{"compound": "cubic K₂NaIrH₆", "space_group": "Fm3̄m", "system": "substitutional cadmium on the iridium site (CdIr), substitution level 1/4", "method": "r2SCAN", "net magnetic moment of the simulation cell (spin only) [Bohr magnetons]": 1, "maximum local spin moment [Bohr magnetons]": 0.107}
{"compound": "Ba8AgAs5", "space_group": "I-4", "system": "neutral Ag-on-As antisite (site 1 of 2), 28-atom cell", "method": "MS0", "remark": "doubtful: the moment doesn't fit the electron count, so bands are partly filled on this k-mesh", "net magnetic moment of the simulation cell (spin only) [Bohr magnetons]": 1.24, "maximum local spin moment [Bohr magnetons]": 0.017}
{"compound": "wolframite-type scandium orthotantalate", "system": "substitutional hafnium on the tantalum site (HfTa), substitution level 1/4", "method": "LDA", "net magnetic moment of the simulation cell (spin only) [Bohr magnetons]": 0.977, "maximum local spin moment [Bohr magnetons]": 0.114}
{"compound": "hexagonal InGaO₃", "space_group": "P6₃/mmc", "system": "substitutional cobalt on the gallium site (CoGa), substitution level 1/8", "method": "r2SCAN", "net magnetic moment of the simulation cell (spin only) [Bohr magnetons]": 4, "maximum local spin moment [Bohr magnetons]": 2.958}
{"compound": "monoclinic Li₃ScB₂O₆", "space_group": "P2₁/c", "system": "substitutional fluorine on the oxygen site (FO) (site 3 of 3), substitution level 1/24", "method": "r2SCAN", "net magnetic moment of the simulation cell (spin only) [Bohr magnetons]": 1, "maximum local spin moment [Bohr magnetons]": 0.354}
{"compound": "Fe3Ge", "space_group": "Fm-3m", "system": "Si substituting for Ge, 1 in 8", "method": "r2SCAN", "remark": "doubtful", "net magnetic moment of the simulation cell (spin only) [Bohr magnetons]": 56.23}
{"compound": "orthorhombic zinc silicon nitride", "system": "substitutional manganese on the silicon site (MnSi), substitution level 1/8", "method": "r2SCAN+rVV10", "net magnetic moment of the simulation cell (spin only) [Bohr magnetons]": 3, "maximum local spin moment [Bohr magnetons]": 2.508}
{"compound": "monoclinic Rb₂PtTe₂", "space_group": "C2/m", "system": "substitutional bismuth on the platinum site (BiPt), substitution level 1/7", "method": "r2SCAN", "net magnetic moment of the simulation cell (spin only) [Bohr magnetons]": 1, "maximum local spin moment [Bohr magnetons]": 0.324}
{"compound": "monoclinic InGa₃Al₂N₆", "space_group": "P2", "system": "neutral nitrogen vacancy (VN) (next to 1 Al, 2 Ga and 1 In), 24-atom supercell", "method": "HSE06", "remark": "doubtful", "net magnetic moment of the simulation cell (spin only) [Bohr magnetons]": 0.500, "maximum local spin moment [Bohr magnetons]": 0.116}
{"compound": "orthorhombic VAl₄O₇", "space_group": "Cmcm", "system": "neutral aluminum vacancy (Vac_Al) (site 2 of 2), 48-atom supercell", "method": "r2SCAN", "net magnetic moment of the simulation cell (spin only) [Bohr magnetons]": 9, "maximum local spin moment [Bohr magnetons]": 2.392}
{"compound": "trigonal HfZrPtS₆", "space_group": "P3m1", "system": "neutral sulfur vacancy (VS) (site 1 of 6), 36-atom supercell", "method": "r2SCAN+D3(BJ)", "remark": "doubtful: the moment doesn't fit the electron count, so bands are partly filled on this k-mesh", "net magnetic moment of the simulation cell (spin only) [Bohr magnetons]": 1.129, "maximum local spin moment [Bohr magnetons]": 0.110}
{"compound": "tetragonal strontium titanium trioxide", "space_group": "I4/mcm", "system": "substitutional indium on the strontium site (InSr), substitution level 1/8", "method": "PBEsol", "remark": "doubtful: the cell's symmetry or starting geometry may have kept it from a lower structure", "net magnetic moment of the simulation cell (spin only) [Bohr magnetons]": 0.138, "maximum local spin moment [Bohr magnetons]": 0.013}
{"compound": "rhombohedral lanthanum gallium oxide", "system": "substitutional lead on the gallium site (PbGa), substitution level 1/8", "method": "r2SCAN+rVV10", "net magnetic moment of the simulation cell (spin only) [Bohr magnetons]": 1, "maximum local spin moment [Bohr magnetons]": 0.209}
{"compound": "MgPt2Ni", "space_group": "P4/mmm", "system": "neutral Ni vacancy, 32-atom cell", "method": "HISS", "remark": "doubtful", "net magnetic moment of the simulation cell (spin only) [Bohr magnetons]": 11.51}
{"compound": "LiCuAl2Se4", "space_group": "I-42m", "system": "neutral Cu vacancy, 32-atom cell", "method": "LDA", "remark": "doubtful", "net magnetic moment of the simulation cell (spin only) [Bohr magnetons]": 0.000, "maximum local spin moment [Bohr magnetons]": 0.000}
{"compound": "ilmenite-type zinc tin trioxide", "system": "substitutional scandium on the tin site (ScSn), dopant: Sc, 25%", "method": "WC", "net magnetic moment of the simulation cell (spin only) [Bohr magnetons]": 1, "maximum local spin moment [Bohr magnetons]": 0.066}
{"compound": "LiNbO3-type magnesium titanium trioxide", "space_group": "R3c", "system": "substitutional antimony on the titanium site (SbTi), substitution level 1/8", "method": "r2SCAN", "net magnetic moment of the simulation cell (spin only) [Bohr magnetons]": 0.926, "maximum local spin moment [Bohr magnetons]": 0.164}
{"compound": "stannite Cu2CdSnSe4", "space_group": "I-42m", "system": "Ta substituting for Sn, 1 in 4", "method": "LDA", "remark": "doubtful", "net magnetic moment of the simulation cell (spin only) [Bohr magnetons]": 0.251, "maximum local spin moment [Bohr magnetons]": 0.102}
{"compound": "wurtzite boron monophosphide", "space_group": "P6₃mc", "system": "substitutional nickel on the boron site (NiB), substitution level 1/36", "method": "r2SCAN+rVV10", "remark": "doubtful: the moment doesn't fit the electron count, so bands are partly filled on this k-mesh", "net magnetic moment of the simulation cell (spin only) [Bohr magnetons]": 1.113, "maximum local spin moment [Bohr magnetons]": 0.498}
{"compound": "thortveitite (scandium pyrosilicate)", "space_group": "C2/m", "system": "substitutional tellurium on the scandium site (TeSc), substitution level 1/8", "method": "r2SCAN", "net magnetic moment of the simulation cell (spin only) [Bohr magnetons]": 1, "maximum local spin moment [Bohr magnetons]": 0.295}
{"compound": "K2LiCrF6", "space_group": "Fm-3m", "system": "Pt substituting for Cr, 1 in 4", "method": "OFR2", "net magnetic moment of the simulation cell (spin only) [Bohr magnetons]": 10, "maximum local spin moment [Bohr magnetons]": 2.795}
{"compound": "orthorhombic magnesium orthovanadate (Mg₃V₂O₈)", "space_group": "Cmce", "system": "substitutional platinum on the vanadium site (Pt_V), substitution level 1/4", "method": "AM05+U", "net magnetic moment of the simulation cell (spin only) [Bohr magnetons]": 1, "maximum local spin moment [Bohr magnetons]": 0.417}
{"compound": "NiBi₂F₈", "system": "substitutional lead on the bismuth site (PbBi) in a sheet, substitution level 1/6", "method": "PBEsol", "remark": "not the ground state", "net magnetic moment of the simulation cell (spin only) [Bohr magnetons]": 7, "maximum local spin moment [Bohr magnetons]": 1.797}
{"compound": "trigonal Ni₂In₃", "space_group": "P3̄m1", "system": "substitutional iron on the indium site (FeIn) (11-fold site), substitution level 1/18", "method": "r2SCAN", "remark": "doubtful", "net magnetic moment of the simulation cell (spin only) [Bohr magnetons]": 3.68}